Task: estimate the r2SCAN+rVV10 result for a B atom (bonded to 3 Cl, and to O of the surface) of intact adsorbed BCl3 on am-HfO2 with a surface F concentration of 6.7 at./nm² (adsorbed at a surface density of 0.84 × 10¹⁴ per cm²) (remark: one small patch, and a learned potential made the glass; the surface is metastable, as it has a lower form).
Answer: B-Cl bond length (min) 1.79 Å, largest bonded B–Cl distance 1.97 Å, length of the B-O bond to the substrate 1.45 Å and height relative to the topmost heavy atom of the surface before adsorption -1.5 Å